formula	symmetry	system	method	mean atomic volume [Å^3/atom]
Al1 As5 Ga5 P1	P3m1	-	r2SCAN+SOC	22.3
Mg2HfZr3In6	I4mm	-	r2SCAN+D3(BJ)-ATM	21.7
Cs1 Ge2 H6 Na1	Pm	-	PET-OMat-S (machine-learned potential)	21.1
In1 N4 Sc3	I4/mmm	+1% uniaxial strain along [001]	r²SCAN	11.8